Computed values

| Formula | Symmetry | System | Theory | Result | experimental value |
|---|---|---|---|---|---|
| TiMo2Si3C6 | P3m1 | - | DFT-r2SCAN | volume per atom 11.7 Å³/atom | - |
| FeIr2Zn | P4/mmm | +3% biaxial strain in the (001) plane | WC | magnetization M 0.00 Bohr magnetons per atom | - |
| hexagonal MnTe | P6_3/mmc | -2% biaxial strain in the (0001) plane | DFT-PBEsol | average Fermi velocity 3.019 10⁵ m/s; highest spin magnetic moment among all atomic sites 3.675 Bohr magnetons; strain-induced change in total energy 4.259 meV per atom; average in-plane stress (σxx + σyy)/2 (tensile > 0) -1.540 GPa | unstrained MnTe (NiAs type, P63/mmc): ordered moment = 5 μB (for Mn) |
| monoclinic IrBi2 | C2/m | - | DFT-PBEsol | minimum optical phonon frequency ω_min at the Γ point (imaginary modes negative) 56.18 cm^-1 | - |